DFT results

Y3PtGa3 [C2/m] by DFT (r2SCAN) → unscreened free-carrier plasma energy ħω_p 2.69 eV, smallest eigenvalue of the unscreened plasma frequency tensor 1.78 eV, position of the lowest plasmon resonance 13.56 eV, LSPR quality factor −ε′/ε″ (λ = 633 nm) 0.09, total solar absorptance of an opaque surface 47 %, daylight transmission at 10 nm thickness 35 %
MnNi4Au [F-43m] by DFT (r2SCAN) → unscreened free-carrier plasma energy ħω_p 4.82 eV, LSPR quality factor −ε′/ε″ (λ = 633 nm) 0.41, total solar absorptance of an opaque surface 35 %, daylight transmission at 10 nm thickness 25 %, average imaginary part of the interband relative permittivity (800–2500 nm) 36
MnPt6In [Fm-3m] by DFT (r2SCAN) → unscreened free-carrier plasma energy ħω_p 4.85 eV, LSPR quality factor −ε′/ε″ (λ = 633 nm) 0.11, total solar absorptance of an opaque surface 35 %, daylight transmission at 10 nm thickness 13 %, average imaginary part of the interband relative permittivity (800–2500 nm) 44
ScMo [Imma] by DFT (r2SCAN) → unscreened free-carrier plasma energy ħω_p 4.06 eV, smallest eigenvalue of the unscreened plasma frequency tensor 2.69 eV, position of the lowest plasmon resonance 9.60 eV, total solar absorptance of an opaque surface 44 %, daylight transmission at 10 nm thickness 18 %, width of the hyperbolic frequency range 0.00 eV